Simulation summary

PBE0 run on ZrSOI2 in No. 2 (remark: doubtful: it includes the strain energy of another functional's geometry) finished: enthalpy of mixing ΔH_mix from the P-1 end members ZrS2I2 and ZrO2I2 = -72.62 meV/atom